First-principles data

HISS predicts that ZrRu2In (Fm-3m, cubic) has a mean density of states in a window of roughly ±0.2 eV centred on E_F of 0.586 states/eV per atom and a mean magnitude of the group velocity on the Fermi surface of 4.570 10⁵ m/s.

rSCAN gives TaW (Fd-3m, cubic) a mean density of states in a window of roughly ±0.2 eV centred on E_F of 0.718 states/eV per atom and a mean magnitude of the group velocity on the Fermi surface of 6.667 10⁵ m/s.

PBEsol+SOC predicts that HfRuCoGa (F-43m) has a mean density of states in a window of roughly ±0.2 eV centred on E_F of 0.130 states/eV per atom.

HSE12s gives W3VCN (Imm2, orthorhombic) (-3% biaxial strain in the (010) plane) a mean density of states in a window of roughly ±0.2 eV centred on E_F of 0.256 states/eV per atom, a strain energy of 59.13 meV per atom and an average in-plane normal stress (+ tensile, − compressive) of -29.22 GPa.